Simulation summary

Compound & Theory & Result \\
\hline
BH2 adsorbed on Cu(111) & rev-vdW-DF2 & d(B_ads–Cu_surf), shortest 2.03 Å; d(H_ads–Cu_surf), shortest 1.74 Å; d$_{max}$(B-H) within the adsorbate 1.27 Å \\
atomic B adsorbed on Al-terminated θ-CuAl2(001) & rev-vdW-DF2 & d(B_ads–Cu_surf), shortest 2.08 Å; d(B_ads–Al_surf), shortest 2.17 Å \\